First-principles data

| formula | space group | case | theory | result |
|---|---|---|---|---|
| InBPAs | R3m | - | DFT-PBEsol | shear modulus (Hill average) 45.30 GPa; Young's modulus (Hill average) 114.8 GPa; elastic constant C11 128.7 GPa; elastic constant C12 45.42 GPa; elastic constant C13 49.15 GPa; elastic constant C33 212.6 GPa |
| AlBP2 | P3m1 | ε_biax = +2% in the (0001) plane, all other strains zero | DFT-PBEsol | hole mass (harmonic mean over directions) 0.423 m_e; energy relative to the unstrained cell 9.365 meV/atom; mean in-plane stress, positive in tension 4.612 GPa |